Relaxed structures from a DFT study of Ru substituting for Al at the coincidence interface of Al-terminated θ-CuAl2(001) with Ta-terminated WC-type TaN(0001)

They can include metastable forms and reference structures, such as a clean host or a free molecule. Learned potentials proposed many of the starting structures, and made any amorphous part.

A periodic cell (Al61Cu31N45RuTa60), relaxed in r2SCAN with the first 48 atoms held:
198
Lattice="6.0007 6.0007 0 -12.0015 6.0007 0 -0.9272 -0.064 23.9931" pbc="T T T"
Cu -1.676 2.666 0.045
Cu 0.016 4.354 0.049
Al -8.408 5.082 0.227
Al -3.831 6.52 0.214
Al -1 6.489 0.239
Al 1.745 6.916 0.224
Al -7.107 9.763 0.186
Al -3.812 3.678 0.258
Al -6.543 7.135 0.324
Al -4.467 9.224 0.326
Al 0.644 2.031 0.43
Al 2.367 4.183 0.426
Al 4.484 6.301 0.42
Al -0.233 8.9 1.346
N -9.531 5.256 20.32
N -7.523 7.259 20.347
N -5.535 9.249 20.348
N -1.137 2.862 20.418
N -3.934 3.651 20.368
N -6.737 4.447 20.389
N 0.883 4.844 20.41
N -1.928 5.659 20.368
N -12.331 6.046 20.366
N -4.745 6.469 20.356
N 2.879 6.842 20.411
N 0.071 7.654 20.395
N -10.321 8.055 20.365
N -2.721 8.462 20.39
N -8.333 10.058 20.376
Ta -4.314 2.047 21.843
Ta -5.137 4.861 21.806
Ta -7.973 5.676 21.791
Ta -0.339 6.023 21.839
Ta -10.721 6.429 21.774
Ta -3.154 6.846 21.805
Ta -8.712 8.436 21.81
Ta -3.969 9.682 21.793
Ta -6.727 10.421 21.815
Ta -1.525 1.22 21.89
Ta 0.488 3.234 21.888
Ta -2.366 4.076 21.852
Ta 2.478 5.23 21.939
Ta -5.948 7.657 21.87
Ta -1.124 8.832 21.93
Cu -6.841 4.748 23.86
Cu -3.059 8.53 23.858
Cu -11.805 5.641 23.961
Cu -9.945 7.494 23.956
Cu -8.254 8.443 1.943
Cu -2.865 2.024 1.964
Cu 0.531 5.545 2.003
Cu -5.785 10.912 1.962
Cu -5.409 5.33 2.078
Cu -2.675 8.103 2.101
Al -1.443 4.04 2.504
Al -9.722 6.345 2.536
Al -0.608 1.195 3.01
Al 1.395 3.235 2.97
Al 4.242 4.388 3.236
Al -4.622 3.198 3.345
Al -7.792 4.347 3.29
Al -6.539 7.241 3.291
Al -4.614 9.181 3.335
Al -3.37 6.037 3.353
Al 2.402 6.191 3.369
Al -0.605 7.293 3.447
Cu -2.557 2.261 4.335
Cu -8.718 8.1 4.256
Cu -5.566 11.277 4.342
Cu 0.303 5.164 4.381
Cu -5.614 5.239 4.456
Cu -2.664 8.199 4.516
Al 2.348 4.165 5.438
Al -6.701 9.242 5.355
Al -3.563 4.236 5.517
Al 4.352 6.19 5.5
Al -0.573 3.173 5.632
Al -7.718 6.073 5.556
Al -10.7 7.225 5.597
Al 1.292 7.232 5.62
Al -0.645 9.168 5.633
Al -4.768 7.348 5.659
Al -1.714 6.155 5.757
Al -3.614 10.227 5.786
Cu -2.647 2.206 6.721
Cu -8.6 8.114 6.694
Cu -5.604 5.146 6.837
Cu 0.372 5.199 6.818
Cu -5.685 11.181 6.828
Cu -2.65 8.193 6.987
Al 3.852 4.489 7.639
Cu -6.167 8.807 7.669
Al -4.915 2.881 7.852
Al 1.321 3.145 7.971
Al -3.03 4.858 8.008
Al -0.739 1.159 8.124
Al -7.059 6.619 8.236
Al -9.968 6.405 8.263
Al 1.947 6.384 8.316
Al -7.508 3.864 8.357
Al -1.001 6.891 8.383
Al -4.323 7.293 8.475
Cu -4.018 9.904 8.498
Cu -0.754 4.294 8.796
Cu -2.667 2.506 9.009
Cu -8.554 8.411 9.082
Cu -5.304 4.999 9.194
Cu -6.307 10.747 9.172
Ru -2.582 8.325 10.38
Al -5.268 9.08 10.719
Al -3.934 3.644 10.822
Al 3.736 4.165 10.766
Al 0.838 4.911 10.778
Al -9.529 5.141 10.774
Al -1.873 5.762 10.797
Al -10.283 8.093 10.8
Al -0.318 0.294 10.901
Al -1.137 2.933 10.857
Al -6.937 4.356 10.905
Al -4.594 6.544 10.93
Al 2.82 6.944 10.853
Al -7.436 7.172 10.88
Al -0.031 7.683 10.856
Ta -1.522 1.269 13.137
Ta -4.343 2.063 13.114
Ta 0.502 3.254 13.104
Ta -2.32 4.079 13.109
Ta -5.127 4.86 13.122
Ta 2.503 5.262 13.087
Ta -7.913 5.661 13.116
Ta -0.292 6.037 13.141
Ta -10.678 6.455 13.092
Ta -3.082 6.859 13.124
Ta -5.909 7.662 13.109
Ta -8.694 8.469 13.117
Ta -1.122 8.835 13.14
Ta -3.885 9.636 13.1
Ta -6.668 10.454 13.08
N -1.118 2.871 14.585
N -3.93 3.666 14.586
N -6.725 4.461 14.588
N 0.893 4.855 14.585
N -9.52 5.258 14.574
N -1.915 5.665 14.597
N -12.315 6.065 14.564
N -4.719 6.464 14.58
N 2.874 6.863 14.586
N -7.519 7.268 14.583
N 0.074 7.66 14.601
N -10.312 8.071 14.575
N -2.717 8.455 14.59
N -5.511 9.267 14.569
N -8.307 10.072 14.564
Ta -1.518 1.259 16.028
Ta -4.319 2.056 16.033
Ta 0.484 3.258 16.027
Ta -2.319 4.056 16.029
Ta -5.119 4.856 16.025
Ta 2.486 5.259 16.026
Ta -7.918 5.658 16.018
Ta -0.314 6.053 16.037
Ta -10.719 6.461 16.009
Ta -3.118 6.853 16.028
Ta -5.917 7.659 16.016
Ta -8.716 8.462 16.015
Ta -1.116 8.855 16.035
Ta -3.918 9.658 16.013
Ta -6.716 10.463 16.008
N -1.123 2.858 17.49
N -3.923 3.654 17.485
N -6.725 4.454 17.48
N 0.881 4.856 17.492
N -9.525 5.259 17.461
N -1.921 5.655 17.486
N -12.328 6.062 17.469
N -4.725 6.458 17.476
N 2.878 6.857 17.491
N -7.523 7.261 17.467
N 0.078 7.656 17.493
N -10.326 8.064 17.471
N -2.721 8.457 17.479
N -5.525 9.26 17.465
N -8.325 10.064 17.473
Ta -4.324 2.049 18.947
Ta -2.323 4.052 18.942
Ta -5.126 4.851 18.929
Ta -7.923 5.652 18.913
Ta -0.32 6.053 18.947
Ta -10.727 6.457 18.909
Ta -3.123 6.854 18.929
Ta -5.925 7.655 18.921
Ta -8.725 8.457 18.92
Ta -3.922 9.653 18.913
Ta -6.726 10.456 18.92
Ta -1.525 1.255 18.952
Ta 0.475 3.254 18.952
Ta 2.477 5.253 18.954
Ta -1.123 8.852 18.953

A periodic cell (Al61Cu31N45RuTa60), relaxed in r2SCAN with the first 48 atoms held:
198
Lattice="6.0007 6.0007 0 -12.0015 6.0007 0 -0.9272 -0.064 23.9931" pbc="T T T"
Cu -1.676 2.666 0.045
Cu 0.016 4.354 0.049
Al -8.408 5.082 0.227
Al -3.831 6.52 0.214
Al -1 6.489 0.239
Al 1.745 6.916 0.224
Al -7.107 9.763 0.186
Al -3.812 3.678 0.258
Al -6.543 7.135 0.324
Al -4.467 9.224 0.326
Al 0.644 2.031 0.43
Al 2.367 4.183 0.426
Al 4.484 6.301 0.42
Al -0.233 8.9 1.346
N -9.531 5.256 20.32
N -7.523 7.259 20.347
N -5.535 9.249 20.348
N -1.137 2.862 20.418
N -3.934 3.651 20.368
N -6.737 4.447 20.389
N 0.883 4.844 20.41
N -1.928 5.659 20.368
N -12.331 6.046 20.366
N -4.745 6.469 20.356
N 2.879 6.842 20.411
N 0.071 7.654 20.395
N -10.321 8.055 20.365
N -2.721 8.462 20.39
N -8.333 10.058 20.376
Ta -4.314 2.047 21.843
Ta -5.137 4.861 21.806
Ta -7.973 5.676 21.791
Ta -0.339 6.023 21.839
Ta -10.721 6.429 21.774
Ta -3.154 6.846 21.805
Ta -8.712 8.436 21.81
Ta -3.969 9.682 21.793
Ta -6.727 10.421 21.815
Ta -1.525 1.22 21.89
Ta 0.488 3.234 21.888
Ta -2.366 4.076 21.852
Ta 2.478 5.23 21.939
Ta -5.948 7.657 21.87
Ta -1.124 8.832 21.93
Cu -6.841 4.748 23.86
Cu -3.059 8.53 23.858
Cu -11.805 5.641 23.961
Cu -9.945 7.494 23.956
Cu -8.179 8.434 1.946
Cu -5.714 10.861 1.939
Cu -2.806 2.007 1.974
Cu 0.662 5.496 2.015
Cu -5.26 5.304 2.051
Cu -2.542 8.038 2.114
Al -1.285 3.97 2.451
Al -9.618 6.348 2.537
Al -0.505 1.179 2.972
Al 1.534 3.206 3.04
Al -4.505 3.196 3.337
Al -7.652 4.381 3.283
Al -6.363 7.264 3.254
Al -4.429 9.198 3.316
Al -7.623 10.371 3.266
Al -3.213 6.009 3.36
Al 2.541 6.183 3.391
Al -0.448 7.253 3.437
Cu -2.382 2.291 4.34
Cu -8.469 8.142 4.275
Cu -5.369 11.328 4.264
Cu 0.471 5.157 4.408
Cu -5.453 5.256 4.427
Cu -2.473 8.2 4.53
Al -6.412 9.313 5.365
Al 2.576 4.244 5.513
Al -3.383 4.27 5.51
Al 4.553 6.263 5.492
Al -10.407 7.266 5.547
Al -6.397 3.178 5.569
Al -7.537 6.083 5.611
Al 1.499 7.232 5.645
Al -0.303 3.14 5.674
Al -4.55 7.362 5.661
Al -1.509 6.152 5.763
Al -3.438 10.202 5.772
Cu -2.395 2.302 6.747
Cu -8.325 8.241 6.653
Cu -5.421 11.34 6.697
Cu -5.346 5.223 6.796
Cu 0.578 5.173 6.859
Cu -2.356 8.208 6.995
Cu -5.727 8.962 7.701
Al -7.639 10.637 7.719
Al -4.883 2.784 7.902
Al -7.375 4.249 7.995
Al 1.799 3.309 8.072
Al -2.847 4.697 8.073
Al -0.319 1.352 8.151
Al 2.327 6.289 8.174
Al -9.48 6.485 8.223
Al -6.659 6.784 8.264
Al -0.783 6.629 8.401
Al -3.987 7.168 8.455
Cu -0.56 3.857 8.646
Cu -3.589 9.694 8.781
Cu -2.616 2.351 9.035
Cu -8.049 8.565 8.982
Cu -5.515 11.162 9.033
Cu -5.161 4.928 9.154
Ru 1.572 2.034 10.392
Al -5.698 9.204 10.638
Al -3.898 3.594 10.831
Al 3.422 3.981 10.834
Al -6.887 4.469 10.823
Al 0.85 4.752 10.772
Al -9.681 5.309 10.817
Al -1.915 5.64 10.788
Al 0.003 7.651 10.828
Al -2.772 8.435 10.831
Al -0.367 0.249 10.924
Al -1.082 2.811 10.869
Al -4.797 6.524 10.913
Al 2.801 6.859 10.867
Al -7.777 7.198 10.876
Ta -4.367 2.051 13.116
Ta 0.471 3.231 13.12
Ta -2.337 4.053 13.104
Ta -5.145 4.848 13.129
Ta 2.448 5.26 13.128
Ta -7.948 5.634 13.105
Ta -0.335 6.033 13.114
Ta -10.743 6.467 13.123
Ta -3.135 6.841 13.116
Ta -5.966 7.67 13.072
Ta -8.77 8.451 13.134
Ta -1.151 8.842 13.109
Ta -3.968 9.654 13.109
Ta -6.763 10.456 13.081
Ta -1.57 1.251 13.158
N -1.149 2.859 14.595
N -3.952 3.655 14.584
N -6.753 4.452 14.581
N 0.854 4.85 14.59
N -9.555 5.257 14.575
N -1.943 5.657 14.588
N -12.355 6.06 14.581
N -4.754 6.459 14.573
N 2.838 6.861 14.608
N -7.554 7.256 14.572
N 0.043 7.654 14.587
N -10.358 8.063 14.594
N -2.752 8.457 14.574
N -5.563 9.265 14.568
N -8.359 10.064 14.583
Ta -1.546 1.254 16.04
Ta -4.347 2.052 16.034
Ta 0.455 3.254 16.035
Ta -2.343 4.053 16.029
Ta -5.143 4.852 16.02
Ta 2.456 5.254 16.039
Ta -7.944 5.651 16.013
Ta -0.342 6.051 16.031
Ta -10.747 6.452 16.02
Ta -3.143 6.852 16.02
Ta -5.945 7.653 16.007
Ta -8.743 8.454 16.022
Ta -1.144 8.851 16.025
Ta -3.946 9.652 16.009
Ta -6.747 10.455 16.014
N -1.143 2.856 17.496
N -3.942 3.653 17.484
N -6.742 4.45 17.475
N 0.859 4.854 17.497
N -9.542 5.253 17.461
N -1.94 5.654 17.483
N -12.348 6.056 17.476
N -4.743 6.456 17.471
N 2.857 6.855 17.499
N -7.54 7.255 17.465
N 0.058 7.655 17.49
N -10.345 8.06 17.477
N -2.739 8.454 17.475
N -5.544 9.255 17.463
N -8.345 10.059 17.48
Ta -4.335 2.049 18.947
Ta -2.334 4.051 18.941
Ta -5.135 4.85 18.927
Ta -7.932 5.649 18.911
Ta -0.331 6.052 18.946
Ta -10.737 6.454 18.912
Ta -3.132 6.853 18.927
Ta -5.934 7.652 18.918
Ta -8.734 8.454 18.923
Ta -1.133 8.851 18.949
Ta -3.932 9.65 18.911
Ta -6.736 10.453 18.922
Ta -1.535 1.253 18.956
Ta 0.465 3.252 18.955
Ta 2.466 5.252 18.958

A periodic cell (Al61Cu31N45RuTa60), relaxed in r2SCAN with the first 48 atoms held:
198
Lattice="6.0007 6.0007 0 -12.0015 6.0007 0 -0.9272 -0.064 23.9931" pbc="T T T"
Cu -1.676 2.666 0.045
Cu 0.016 4.354 0.049
Al -8.408 5.082 0.227
Al -3.831 6.52 0.214
Al -1 6.489 0.239
Al 1.745 6.916 0.224
Al -7.107 9.763 0.186
Al -3.812 3.678 0.258
Al -6.543 7.135 0.324
Al -4.467 9.224 0.326
Al 0.644 2.031 0.43
Al 2.367 4.183 0.426
Al 4.484 6.301 0.42
Al -0.233 8.9 1.346
N -9.531 5.256 20.32
N -7.523 7.259 20.347
N -5.535 9.249 20.348
N -1.137 2.862 20.418
N -3.934 3.651 20.368
N -6.737 4.447 20.389
N 0.883 4.844 20.41
N -1.928 5.659 20.368
N -12.331 6.046 20.366
N -4.745 6.469 20.356
N 2.879 6.842 20.411
N 0.071 7.654 20.395
N -10.321 8.055 20.365
N -2.721 8.462 20.39
N -8.333 10.058 20.376
Ta -4.314 2.047 21.843
Ta -5.137 4.861 21.806
Ta -7.973 5.676 21.791
Ta -0.339 6.023 21.839
Ta -10.721 6.429 21.774
Ta -3.154 6.846 21.805
Ta -8.712 8.436 21.81
Ta -3.969 9.682 21.793
Ta -6.727 10.421 21.815
Ta -1.525 1.22 21.89
Ta 0.488 3.234 21.888
Ta -2.366 4.076 21.852
Ta 2.478 5.23 21.939
Ta -5.948 7.657 21.87
Ta -1.124 8.832 21.93
Cu -6.841 4.748 23.86
Cu -3.059 8.53 23.858
Cu -11.805 5.641 23.961
Cu -9.945 7.494 23.956
Cu -5.769 10.859 1.922
Cu -2.833 2.015 1.98
Cu 0.634 5.514 2.006
Cu -8.214 8.438 1.954
Cu -5.324 5.317 2.061
Cu -2.559 8.063 2.107
Al -1.295 3.963 2.464
Al -9.672 6.338 2.545
Al -0.553 1.183 2.997
Al 1.485 3.228 3.043
Al -7.694 4.394 3.269
Al -3.282 6.065 3.339
Al -6.426 7.268 3.277
Al -4.478 9.184 3.281
Al -7.689 10.372 3.278
Al -4.558 3.201 3.354
Al 2.479 6.197 3.421
Al -0.485 7.263 3.436
Cu -5.476 11.258 4.238
Cu -8.55 8.145 4.291
Cu -2.461 2.295 4.35
Cu 0.404 5.162 4.391
Cu -5.534 5.26 4.441
Cu -2.502 8.236 4.528
Al -10.562 7.228 5.396
Al -6.547 9.23 5.404
Al -3.409 4.332 5.463
Al 4.45 6.251 5.502
Al -0.39 3.144 5.635
Al -6.441 3.194 5.592
Al 2.49 4.256 5.575
Al -7.62 6.111 5.636
Al -4.565 7.351 5.61
Al 1.433 7.225 5.712
Al -3.542 10.213 5.737
Al -1.547 6.197 5.772
Cu -2.511 2.352 6.747
Cu -8.606 8.206 6.695
Cu -5.58 11.336 6.656
Cu -5.345 5.246 6.812
Cu 0.5 5.168 6.86
Cu -2.391 8.266 7.015
Cu -5.265 8.978 7.449
Al -7.634 10.259 7.833
Al -9.534 6.2 7.949
Al -5.094 2.709 8.046
Al -7.379 4.354 7.975
Al -0.721 1.069 8.131
Al -3.041 4.622 8.098
Al -6.675 7.058 8.141
Al 1.575 3.394 8.225
Al 2.27 6.11 8.335
Cu -0.812 3.653 8.354
Al -0.85 6.49 8.453
Al -3.916 7.142 8.511
Cu -3.484 9.691 8.938
Cu -2.761 2.272 9.046
Cu -5.538 11.025 9
Cu -8.575 8.206 9.103
Cu -5.276 5.034 9.167
Ru 0.823 4.893 10.449
Al 3.47 4.114 10.729
Al 1.612 2.184 10.805
Al -1.103 2.979 10.801
Al -3.919 3.606 10.826
Al -6.904 4.387 10.819
Al -9.608 5.338 10.819
Al -1.81 5.564 10.825
Al 0.093 7.534 10.798
Al -5.496 9.268 10.78
Al -0.415 0.155 10.882
Al -4.731 6.514 10.942
Al 2.675 6.817 10.881
Al -7.452 7.175 10.872
Al -2.7 8.355 10.858
Ta -1.554 1.271 13.112
Ta -4.351 2.062 13.138
Ta 0.469 3.259 13.099
Ta -2.341 4.057 13.125
Ta -5.14 4.847 13.133
Ta 2.462 5.245 13.102
Ta -7.937 5.645 13.095
Ta -0.315 6.036 13.139
Ta -10.734 6.465 13.099
Ta -3.108 6.829 13.128
Ta -5.931 7.668 13.106
Ta -8.727 8.454 13.133
Ta -1.121 8.83 13.103
Ta -3.927 9.649 13.128
Ta -6.746 10.456 13.09
N -1.142 2.865 14.585
N -3.945 3.662 14.6
N -6.742 4.453 14.581
N 0.867 4.853 14.577
N -9.541 5.263 14.573
N -1.926 5.654 14.598
N -12.347 6.064 14.571
N -4.739 6.457 14.586
N 2.854 6.86 14.589
N -7.536 7.258 14.577
N 0.059 7.65 14.6
N -10.34 8.07 14.578
N -2.732 8.453 14.582
N -5.542 9.269 14.576
N -8.345 10.062 14.578
Ta -1.535 1.255 16.027
Ta -4.334 2.052 16.038
Ta 0.466 3.254 16.026
Ta -2.333 4.052 16.035
Ta -5.134 4.852 16.027
Ta 2.468 5.255 16.029
Ta -7.934 5.654 16.013
Ta -0.331 6.051 16.037
Ta -10.738 6.458 16.011
Ta -3.132 6.852 16.028
Ta -5.933 7.655 16.017
Ta -8.734 8.455 16.018
Ta -1.133 8.851 16.029
Ta -3.934 9.655 16.013
Ta -6.736 10.459 16.013
N -1.134 2.855 17.491
N -3.935 3.653 17.489
N -6.736 4.451 17.478
N 0.869 4.853 17.493
N -9.536 5.257 17.46
N -1.932 5.654 17.488
N -12.341 6.059 17.471
N -4.736 6.457 17.476
N 2.867 6.854 17.494
N -7.534 7.257 17.466
N 0.066 7.655 17.493
N -10.339 8.061 17.472
N -2.731 8.456 17.478
N -5.537 9.258 17.465
N -8.338 10.061 17.476
Ta -4.33 2.048 18.948
Ta -2.329 4.05 18.943
Ta -5.132 4.85 18.93
Ta -7.929 5.65 18.912
Ta -0.326 6.051 18.948
Ta -10.733 6.455 18.91
Ta -3.128 6.854 18.93
Ta -5.93 7.654 18.921
Ta -8.731 8.455 18.921
Ta -3.928 9.652 18.913
Ta -6.732 10.454 18.921
Ta -1.531 1.253 18.953
Ta 0.469 3.252 18.952
Ta 2.47 5.252 18.956
Ta -1.129 8.851 18.951

A slab (Al61Cu31N45RuTa60), relaxed in r2SCAN with the first 48 atoms held:
198
Lattice="6.0007 6.0007 0 -12.0015 6.0007 0 0 0 35.52" pbc="T T F"
N 1.68 2.054 13.746
N -9.531 5.256 13.701
N -1.928 5.659 13.749
N 5.671 6.046 13.747
N -4.745 6.469 13.737
N -7.523 7.259 13.728
N -5.535 9.249 13.729
N -1.137 2.862 13.8
N -3.934 3.651 13.75
N 3.668 4.057 13.757
N -6.737 4.447 13.77
N 0.883 4.844 13.791
N 2.879 6.842 13.792
N 0.071 7.654 13.776
N -2.721 8.462 13.771
Ta -2.366 4.076 15.233
Ta -5.137 4.861 15.187
Ta -7.973 5.676 15.172
Ta -0.339 6.023 15.22
Ta -10.721 6.429 15.155
Ta -3.154 6.846 15.186
Ta 1.687 8.048 15.224
Ta -8.712 8.436 15.191
Ta -3.969 9.682 15.174
Ta -6.727 10.421 15.196
Ta -1.525 1.22 15.271
Ta 0.488 3.234 15.269
Ta 2.478 5.23 15.32
Ta -5.948 7.657 15.251
Ta -1.124 8.832 15.311
Cu -6.841 4.748 17.242
Cu -3.059 8.53 17.239
Cu -9.945 7.494 17.337
Cu -5.804 11.642 17.342
Cu -2.603 2.602 17.419
Cu -0.912 4.29 17.423
Al -4.739 3.614 17.632
Al -9.335 5.018 17.601
Al -1.927 6.425 17.613
Al -4.758 6.456 17.589
Al 0.818 6.852 17.598
Al -8.035 9.699 17.561
Al -7.471 7.071 17.698
Al -5.394 9.16 17.7
Al -0.283 1.967 17.804
Al 1.44 4.119 17.8
Al 3.557 6.237 17.795
Al -1.16 8.836 18.72
Ta -1.534 1.257 6.513
Ta 0.467 3.257 6.513
Ta -2.331 4.054 6.514
Ta -5.13 4.853 6.507
Ta 2.467 5.257 6.514
Ta -7.932 5.655 6.5
Ta -0.33 6.055 6.515
Ta -10.735 6.457 6.503
Ta -3.13 6.854 6.507
Ta -5.932 7.655 6.5
Ta 1.67 8.055 6.515
Ta -8.734 8.458 6.504
Ta -1.129 8.854 6.508
Ta -3.931 9.655 6.5
Ta -6.734 10.458 6.504
N 1.665 2.059 7.98
N -1.133 2.856 7.989
N -3.932 3.654 7.987
N 3.666 4.058 7.981
N -6.732 4.454 7.979
N 0.868 4.856 7.99
N -9.534 5.257 7.973
N -1.931 5.655 7.987
N 5.665 6.058 7.98
N -4.732 6.455 7.978
N 2.867 6.856 7.99
N -7.534 7.257 7.973
N 0.069 7.655 7.988
N -2.731 8.455 7.979
N -5.534 9.257 7.973
Ta -1.528 1.251 9.416
Ta 0.472 3.252 9.415
Ta -2.326 4.049 9.414
Ta -5.126 4.849 9.405
Ta 2.473 5.251 9.417
Ta -7.927 5.65 9.396
Ta -0.326 6.05 9.416
Ta -10.729 6.452 9.399
Ta -3.125 6.85 9.405
Ta -5.927 7.65 9.397
Ta 1.674 8.05 9.416
Ta -8.729 8.452 9.401
Ta -1.125 8.849 9.409
Ta -3.927 9.65 9.396
Ta -6.729 10.452 9.401
N -9.531 5.253 10.846
N 1.668 2.058 10.859
N -1.13 2.853 10.879
N -3.93 3.651 10.87
N 3.667 4.057 10.863
N -6.73 4.449 10.861
N 0.871 4.853 10.88
N -1.928 5.653 10.87
N 5.666 6.056 10.86
N -4.731 6.454 10.858
N 2.871 6.853 10.88
N -7.53 7.255 10.851
N 0.071 7.653 10.875
N -2.726 8.453 10.861
N -5.531 9.254 10.851
Ta -1.529 1.252 12.337
Ta 0.471 3.251 12.337
Ta -2.327 4.05 12.325
Ta -5.129 4.849 12.31
Ta 2.473 5.251 12.34
Ta -7.926 5.649 12.295
Ta -0.324 6.051 12.329
Ta -10.73 6.453 12.293
Ta -3.126 6.852 12.31
Ta -5.928 7.651 12.303
Ta 1.673 8.048 12.329
Ta -8.728 8.453 12.305
Ta -1.126 8.85 12.333
Ta -3.925 9.65 12.295
Ta -6.73 10.452 12.306
Cu -9.139 8.395 19.313
Cu -6.739 10.844 19.303
Cu -3.781 1.986 19.351
Cu -0.337 5.456 19.37
Cu -6.312 5.245 19.453
Cu -3.544 7.99 19.454
Al -2.283 3.941 19.864
Al -10.636 6.307 19.853
Al -1.517 1.157 20.374
Al 0.527 3.179 20.379
Al -7.376 7.205 20.648
Al -5.456 9.163 20.623
Al -2.681 10.34 20.605
Al 3.368 4.312 20.674
Al -4.246 5.962 20.694
Al 1.519 6.144 20.739
Al -5.52 3.136 20.752
Al -1.465 7.214 20.782
Cu -9.52 8.085 21.624
Cu -6.431 11.23 21.627
Cu -3.462 2.199 21.74
Cu -0.557 5.122 21.749
Cu -6.504 5.169 21.825
Cu -3.51 8.182 21.846
Al 0.421 1.267 22.755
Al -7.456 9.148 22.815
Al 1.528 4.181 22.878
Al -4.348 4.273 22.894
Al -8.572 6.081 22.941
Al 3.47 6.163 22.883
Al -1.479 3.151 22.967
Al -5.55 7.231 22.991
Al 0.437 7.188 23.023
Al -1.492 9.11 22.994
Al -4.507 10.179 23.05
Al -2.508 6.186 23.064
Cu -9.491 8.174 24.043
Cu -6.532 11.248 24.042
Cu -3.569 2.239 24.161
Cu -6.359 5.094 24.201
Cu -0.467 5.175 24.23
Cu -3.56 8.199 24.339
Cu -6.025 8.985 24.884
Al -10.564 6.264 25.11
Al -1.456 1.189 25.228
Al 0.553 3.062 25.178
Al -8.589 4.346 25.21
Al 1.739 5.963 25.241
Al 3.628 4.061 25.288
Al -7.632 7.04 25.309
Cu -1.926 3.65 25.538
Al -0.187 8.461 25.484
Al -4.224 4.391 25.664
Al -2.296 6.463 25.729
Al -5.021 6.971 25.994
Cu -3.637 2.034 26.551
Cu -6.453 5.021 26.557
Cu -6.297 11.175 26.595
Cu -4.407 9.338 26.727
Al -0.391 5.021 26.837
Cu -9.381 7.899 26.806
Al -6.913 8.922 27.366
Al 0.198 1.626 27.503
Al 2.003 4.089 27.485
Al -10.006 5.553 27.644
Al 3.785 6.198 27.654
Ru -0.984 7.356 27.72
Al -2.038 9.67 27.792
Al -1.996 3.008 28.078
Al -5.274 3.206 28.063
Al -3.444 7.54 28.132
Al -7.637 6.531 28.193
Al 1.255 6.527 28.257
Al -5.179 5.712 28.674
Al -2.068 5.465 28.916
